{"formula": "Al3Y", "sg": "P63/mmc", "case": "interstitial O next to a vacancy of Al, in a hole beside the vacant site", "xc": "PBEsol", "remark": "not checked against measurements", "formation energy relative to that of O's most stable site (extreme Al-rich limit, where a native defect costs no energy) [eV]": 1.54, "formation energy relative to that of O's most stable site (extreme Y-rich limit, where a native defect costs no energy) [eV]": 0.53, "formation energy relative to that of O's most stable site (chemical potentials midway between their two extremes) [eV]": 1.03}
{"formula": "Al5W", "sg": "P6322", "case": "interstitial O next to a vacancy of Al, vacancy on the 2b Al site, in a hole beside the vacant site", "xc": "r2SCAN", "remark": "not checked against measurements", "formation energy relative to that of O's most stable site (extreme Al-rich limit, where a native defect costs no energy) [eV]": 1.70, "formation energy relative to that of O's most stable site (extreme W-rich limit, where a native defect costs no energy) [eV]": 1.17, "formation energy relative to that of O's most stable site (chemical potentials midway between their two extremes) [eV]": 1.43}
{"formula": "Pt2Si", "sg": "I4/mmm, No. 139", "case": "O_{i}", "xc": "r2SCAN", "remark": "not checked against measurements", "formation energy relative to that of O's most stable site (extreme Pt-rich limit, where a native defect costs no energy) [eV]": 0.43}